DFT results

Formula; Space group; Method; Result
Hf3Zr3GaSb2; P-62m, No. 189; PET-OMat-S (machine-learned potential); "elastic constant C44 67.54 GPa; Poisson's ratio (Hill average) 0.272; longitudinal speed of sound in a polycrystal 4.540 km/s; transverse speed of sound in a polycrystal 2.541 km/s; elastic Debye temperature 301.8 K"
Ga4NPAs2; I-42m; r²SCAN; "elastic constant C44 74.31 GPa; Poisson's ratio (Hill average) 0.243; Vickers hardness (empirical estimate) 8.826 GPa; longitudinal speed of sound in a polycrystal 5.737 km/s; transverse speed of sound in a polycrystal 3.341 km/s; elastic Debye temperature 415.1 K"
Nb5MoSn2; P-4m2; MACE-MPA-0 (machine-learned potential); "elastic constant C44 60.98 GPa; Poisson's ratio (Hill average) 0.300"
BaCaAu2; Fm-3m, No. 225; DFT-LDA; "elastic constant C44 22.56 GPa; Poisson's ratio (Hill average) 0.334; longitudinal speed of sound in a polycrystal 3.048 km/s; transverse speed of sound in a polycrystal 1.521 km/s; elastic Debye temperature 172.1 K"
BaGdO2; R-3m, No. 166; SevenNet-l3i5 (machine-learned potential); "elastic constant C44 35.63 GPa; Poisson's ratio (Hill average) 0.285; longitudinal speed of sound in a polycrystal 4.371 km/s; transverse speed of sound in a polycrystal 2.397 km/s; elastic Debye temperature 301.4 K"
SrPdZnGe2; I-4m2, No. 119; MACE-MPA-0 (machine-learned potential); "elastic constant C44 9.57 GPa; Poisson's ratio (Hill average) 0.378; longitudinal speed of sound in a polycrystal 3.673 km/s; transverse speed of sound in a polycrystal 1.629 km/s; elastic Debye temperature 200.9 K"
TaCoNi; I4mm, No. 107; PET-OMat-S (machine-learned potential); "elastic constant C44 71.63 GPa; Poisson's ratio (Hill average) 0.373"
GaAl3As3Bi; R3m, No. 160; GFN1-xTB (tight binding); "elastic constant C44 17.20 GPa; highest zone-centre vibration of the computed cell 335.4 cm⁻¹; Poisson's ratio (Hill average) 0.336; longitudinal speed of sound in a polycrystal 3.941 km/s; transverse speed of sound in a polycrystal 1.957 km/s; elastic Debye temperature 221.5 K"
BaCa3Rh8In4; R-3m, No. 166; SevenNet-l3i5 (machine-learned potential); "elastic constant C44 11.22 GPa; highest zone-centre vibration of the computed cell 227.2 cm⁻¹; energy of mixing from BaRh2In and CaRh2In in the R-3m structure 14.06 meV/atom; Poisson's ratio (Hill average) 0.343; longitudinal speed of sound in a polycrystal 3.274 km/s; transverse speed of sound in a polycrystal 1.599 km/s"
Zr5Ru4Ni; P4/mmm, No. 123; MACE-MPA-0 (machine-learned potential); "elastic constant C44 43.08 GPa; Poisson's ratio (Hill average) 0.350; longitudinal speed of sound in a polycrystal 5.285 km/s; transverse speed of sound in a polycrystal 2.536 km/s; elastic Debye temperature 327.1 K"
MgBeZn2O4; I-42m; SevenNet-l3i5 (machine-learned potential); "elastic constant C44 86.21 GPa; Poisson's ratio (Hill average) 0.327; longitudinal speed of sound in a polycrystal 6.997 km/s; transverse speed of sound in a polycrystal 3.545 km/s; elastic Debye temperature 536.0 K"
KIBr2; R-3m; SevenNet-0 (machine-learned potential); "elastic constant C44 0.47 GPa; Poisson's ratio (Hill average) 0.429"
Cd2SeTe; I-42d; HSE; "elastic constant C44 22.22 GPa; Poisson's ratio (Hill average) 0.345; longitudinal speed of sound in a polycrystal 3.435 km/s; transverse speed of sound in a polycrystal 1.671 km/s; elastic Debye temperature 176.0 K"
SrAg2Te2; I4/mmm, No. 139; PET-OMAD-S (machine-learned potential); "elastic constant C44 14.04 GPa; Poisson's ratio (Hill average) 0.329; longitudinal speed of sound in a polycrystal 3.279 km/s; transverse speed of sound in a polycrystal 1.655 km/s; elastic Debye temperature 185.1 K"
KMgSbBr6; P312, No. 149; HSE; "elastic constant C44 4.94 GPa; Poisson's ratio (Hill average) 0.314; longitudinal speed of sound in a polycrystal 2.447 km/s; transverse speed of sound in a polycrystal 1.275 km/s; elastic Debye temperature 128.9 K"
Rb5AuO2Te; P4/mmm; GGA-PBEsol; "elastic constant C44 6.66 GPa; highest zone-centre vibration of the computed cell 585.4 cm⁻¹; Poisson's ratio (Hill average) 0.302; longitudinal speed of sound in a polycrystal 2.855 km/s; transverse speed of sound in a polycrystal 1.519 km/s; elastic Debye temperature 157.6 K"